With PBEsol+DMFT, we obtain for Nb2Si in I4/mcm, #140 a largest local d moment surviving at long times in the paramagnet of 0.084 μB, a max. instantaneous d moment of 1.735 μB and a quasiparticle mass enhancement of 1.105.

Calculations on Ti6O in P-31c, #163 ((0001)-plane biaxial strain: +2%, cell clamped out of plane) with PBEsol+DMFT yield a largest local d moment surviving at long times in the paramagnet of 0.106 μB, a max. instantaneous d moment of 1.653 μB and a quasiparticle mass enhancement of 1.248.

Calculations on MoCd12 in Im-3, #204 with PBEsol+DMFT yield a largest local d moment surviving at long times in the paramagnet of 0.488 μB, a max. instantaneous d moment of 1.927 μB and a quasiparticle mass enhancement of 1.169.

Calculations on CoCuAs in P4/nmm with PBEsol+DMFT yield a largest local d moment surviving at long times in the paramagnet of 0.241 μB, a max. instantaneous d moment of 1.405 μB and a quasiparticle mass enhancement of 1.355.

Calculations on Mn2FeAs in F-43m, #216 ((110)-plane biaxial strain: +3%, cell clamped out of plane) with PBEsol+DMFT yield a largest local d moment surviving at long times in the paramagnet of 2.920 μB and a max. instantaneous d moment of 3.196 μB.

Calculations on ZrMnPt2 in P4/mmm (on the lattice of ZrMnRh2) with PBEsol+DMFT yield a largest local d moment surviving at long times in the paramagnet of 3.176 μB and a max. instantaneous d moment of 3.399 μB.

Calculations on Ti2CoPd in P4/mmm, #123 with PBEsol+DMFT yield a largest local d moment surviving at long times in the paramagnet of 0.322 μB, a max. instantaneous d moment of 1.651 μB and a quasiparticle mass enhancement of 1.378.

Calculations on Mn3GaVSe8 in R3m (+1% biaxial strain in the (0001) plane) with PBEsol+DMFT yield a largest local d moment surviving at long times in the paramagnet of 2.531 μB and a max. instantaneous d moment of 2.931 μB.

Calculations on NiSiS in Pca21, #29 (in the PtSiS lattice) with PBEsol+DMFT yield a largest local d moment surviving at long times in the paramagnet of 0.010 μB and a max. instantaneous d moment of 1.043 μB.

Calculations on CsCl-type RhIn in Pm-3m (+1% uniaxial strain along [111]) with PBEsol+DMFT yield a largest local d moment surviving at long times in the paramagnet of 0.094 μB, a max. instantaneous d moment of 1.144 μB and a quasiparticle mass enhancement of 1.147.

Calculations on TaNbCo2Si4 in P-4m2 with PBEsol+DMFT yield a largest local d moment surviving at long times in the paramagnet of 0.287 μB, a max. instantaneous d moment of 1.701 μB and a quasiparticle mass enhancement of 1.348.

Calculations on CoPt7 in Fm-3m (+2% biaxial strain in the (001) plane, other dimensions held) with PBEsol+DMFT yield a largest local d moment surviving at long times in the paramagnet of 1.922 μB and a max. instantaneous d moment of 2.028 μB.